Calculated properties

crystal; symmetry; system; functional; remark; result
ordered Mg0.625Cd0.375S; #81; uniaxially strained by +0.5% along [100]; PBEsol; -; "E_strained − E_unstrained 0.042 meV atom⁻¹; uniaxial stress (+ tensile, − compressive) 0.142 GPa"
NiPtCo2; #12; +3.6% equibiaxial strain in (001), other strain components zero; PBEsol; doubtful; E_strained − E_unstrained 47.04 meV atom⁻¹
TaLi2O2; #164; +3% [010]/[100] shear strain; PBEsol; -; "E_strained − E_unstrained 1.089 meV atom⁻¹; shearing stress (τ) 1.540 GPa"
In6ScLa; #123; (001) plane strained biaxially by +3.6%; PBEsol; doubtful; E_strained − E_unstrained 20.62 meV atom⁻¹
NbTa2K3O9; #123; +4.5% [100]/[001] shear strain; SevenNet-l3i5 (machine-learned potential); -; "E_strained − E_unstrained 7.033 meV atom⁻¹; shearing stress (τ) 3.813 GPa"
ordered Ge0.9Si0.1; #160; (0001) plane strained biaxially by +1.2%; LDA; -; "E_strained − E_unstrained 3.233 meV atom⁻¹; ⟨σ_∥⟩ (tension positive) 2.034 GPa"
Mg2ZnO3; P-3m1; +1% biaxial strain in the (0001) plane; LDA; -; "E_strained − E_unstrained 2.066 meV atom⁻¹; ⟨σ_∥⟩ (tension positive) 3.845 GPa"
SnPtS4; C2/m; -1% biaxial strain in the (100) plane; MACE-MPA-0+D3(BJ) (machine-learned potential); -; "E_strained − E_unstrained 2.205 meV atom⁻¹; ⟨σ_∥⟩ (tension positive) -1.706 GPa"
ordered Ga0.5Al1.5O3; #146; (0001) plane strained biaxially by -0.75%; MACE-MPA-0 (machine-learned potential); -; "E_strained − E_unstrained 1.649 meV atom⁻¹; ⟨σ_∥⟩ (tension positive) -3.938 GPa"
CoMnB2; #31; uniaxially strained by -1.2% along [001]; CHGNet 0.3.0 (machine-learned potential); -; "E_strained − E_unstrained 0.390 meV atom⁻¹; uniaxial stress (+ tensile, − compressive) -1.385 GPa"
Ni3Pt3Fe2; #99; uniaxially strained by +1% along [001]; EAM (force field); -; "E_strained − E_unstrained 0.162 meV atom⁻¹; uniaxial stress (+ tensile, − compressive) 0.433 GPa"
In4AlP5; R3m; -3% biaxial strain in the (0001) plane, other dimensions held; PET-OMat-S (machine-learned potential); -; "E_strained − E_unstrained 23.16 meV atom⁻¹; ⟨σ_∥⟩ (tension positive) -5.229 GPa"
ScIn3N4; P3m1; -0.8% biaxial strain in the (0001) plane; PBEsol; -; "E_strained − E_unstrained 1.598 meV atom⁻¹; ⟨σ_∥⟩ (tension positive) -1.936 GPa"
ZnCoSiO4; #74; +2% equibiaxial strain in (100), other strain components zero; PET-OMat-S (machine-learned potential); -; "E_strained − E_unstrained 9.560 meV atom⁻¹; ⟨σ_∥⟩ (tension positive) 7.157 GPa"
Ga2EuS2Se2; #6; +3% equibiaxial strain in (001), other strain components zero; PET-OMat-S (machine-learned potential); -; "E_strained − E_unstrained 8.989 meV atom⁻¹; ⟨σ_∥⟩ (tension positive) 1.755 GPa"
CuIr2; #140; (001) plane strained biaxially by -1%; PET-OMAD-S (machine-learned potential); -; "E_strained − E_unstrained 3.286 meV atom⁻¹; ⟨σ_∥⟩ (tension positive) -3.894 GPa"
CaMgTe2; P3m1; +3.6% biaxial strain in the (0001) plane; PBEsol; -; "E_strained − E_unstrained 7.372 meV atom⁻¹; ⟨σ_∥⟩ (tension positive) 0.667 GPa"
ordered AlP0.25As0.75; #38; (001) plane strained biaxially by +2.25%; PBEsol; -; "E_strained − E_unstrained 7.472 meV atom⁻¹; ⟨σ_∥⟩ (tension positive) 2.345 GPa"
Ge3Si5; Pmm2; +2% biaxial strain in the (001) plane; PET-OMat-S (machine-learned potential); -; "E_strained − E_unstrained 7.376 meV atom⁻¹; ⟨σ_∥⟩ (tension positive) 2.699 GPa"
ordered PbS0.6Te0.4; #139; (110) plane strained biaxially by -0.75%; PET-MAD-S 1.6 (machine-learned potential); -; "E_strained − E_unstrained 1.384 meV atom⁻¹; ⟨σ_∥⟩ (tension positive) -0.990 GPa"
Ba3BPO3; P63/mmc; +2% biaxial strain in the (0001) plane; PET-MAD-S 1.6+D3(BJ) (machine-learned potential); -; "E_strained − E_unstrained 6.260 meV atom⁻¹; ⟨σ_∥⟩ (tension positive) 2.292 GPa"
beta-silicon carbide; -; uniaxially strained by +1.2% along [001]; MACE-MPA-0 (machine-learned potential); -; "E_strained − E_unstrained 1.157 meV atom⁻¹; uniaxial stress (+ tensile, − compressive) 2.959 GPa"
Mg2TiGeO6; R3; +3.6% biaxial strain in the (0001) plane, other dimensions held; MACE-MPA-0+D3(BJ) (machine-learned potential); -; "E_strained − E_unstrained 35.02 meV atom⁻¹; ⟨σ_∥⟩ (tension positive) 14.44 GPa"
PbTi3; #194; (0001) plane strained biaxially by +3.6%; SevenNet-0 (machine-learned potential); -; "E_strained − E_unstrained 17.11 meV atom⁻¹; ⟨σ_∥⟩ (tension positive) 3.870 GPa"